amorphous In-Ga oxide (In:Ga = 1:5), O atom (bonded to 3 Ga; 2.98 Å from the defect) at an O vacancy (charge 0; the missing O was bonded to 3 Ga; nearest metals Ga at 1.5 Å, Ga at 1.6 Å, Ga at 2.3 Å, In at 3.5 Å and Ga at 3.7 Å)
functional: HSE06 on r²SCAN geometries
remark: such values missed their lab check; a learned potential made the glass
quadrupole coupling C_Q of ¹⁷O: 5.92 MHz

Ga-Zn-O in the amorphous phase (Ga:Zn at. ratio 1:5), O atom (bonded to 1 Ga and 3 Zn; to 1 Ga and 2 Zn without the defect; 3.72 Å from the defect) at interstitial H (charge -1; as a hydroxyl; nearest metals Zn at 2.4 Å, Zn at 2.5 Å, Zn at 2.6 Å, Zn at 2.6 Å and Zn at 2.8 Å)
functional: LAK on r²SCAN geometries
remark: such values missed their lab check; a learned potential made the glass; it may ionize in a larger cell; metals trap two of the electrons, and in HSE06 such forms are almost never as stable as charge +1; includes a lasting rearrangement of the glass
quadrupole coupling C_Q of ¹⁷O: 2.69 MHz

amorphous Ga-Zn oxide (Ga:Zn = 5:1), O atom (bonded to 2 Ga and 1 Zn; 3.68 Å from the defect) at interstitial H (charge +1; as a hydroxyl; nearest metals Ga at 2.4 Å, Ga at 2.4 Å, Ga at 2.4 Å, Ga at 2.5 Å and Ga at 2.9 Å)
functional: r2SCAN meta-GGA
remark: such values missed their lab check; a learned potential made the glass
quadrupole coupling C_Q of ¹⁷O: 5.58 MHz
field-gradient asymmetry η: 0.60

Ga-Zn-O in the amorphous phase (Ga:Zn at. ratio 2:1), O atom (bonded to 3 Ga; 3.71 Å from the defect) at interstitial H (charge -1; as H on metal; nearest metals Ga at 1.7 Å, Ga at 1.8 Å, Zn at 2.7 Å, Zn at 3.0 Å and Ga at 3.1 Å)
functional: r2SCAN meta-GGA
remark: such values missed their lab check; a learned potential made the glass; usually not the lowest form at this charge
quadrupole coupling C_Q of ¹⁷O: 5.14 MHz
field-gradient asymmetry η: 0.32

In-Ga-O in the amorphous phase (In:Ga at. ratio 1:2), O atom (bonded to 1 In and 3 Ga; 3.11 Å from the defect) at interstitial H (charge -1; as a hydroxyl; nearest metals Ga at 2.5 Å, Ga at 2.6 Å, In at 2.8 Å, In at 3.0 Å and In at 3.1 Å)
functional: r2SCAN meta-GGA
remark: such values missed their lab check; a learned potential made the glass; metals trap two of the electrons, and in HSE06 such forms are almost never as stable as charge +1; includes a lasting rearrangement of the glass
quadrupole coupling C_Q of ¹⁷O: 2.66 MHz
field-gradient asymmetry η: 0.39